[r²SCAN] chalcopyrite CuAlTe2, temperature: 900, carriers: electrons, doping: 19: 1/τ_POP (electrons, pure crystal, 900 K) = 72.1 per ps, electron deformation potential = 5.4 eV, high-frequency dielectric constant used as input to AMSET = 8.6, zero-frequency dielectric constant ε(0) given to AMSET = 10.1, effective phonon energy for polar optical scattering = 35 meV, longitudinal modulus used as AMSET input = 92 GPa